{"compound": "amine-functionalized monoclinic HfO₂(001) bearing 3.8 bridging NH₂ and 3.8 bridging OH groups per square nanometer", "system": "surface Hf atom (bonded to 5 O and N, and to N of the adsorbate; 1.2 Å below the adsorbate-free surface's top heavy atom) beside intact adsorbed N2H4, adsorbed at an areal density of 0.95/nm²", "method": "HSE06 ΔSCF on r2SCAN+rVV10 geometries", "remark": "its lab check passed, but had no case like this; the surface is metastable, as it has a lower form; less sure for a transition metal in a compound", "hafnium 4f7/2 core-electron binding energy shift (ΔCEBE) from the same level in the substrate [eV]": -0.20}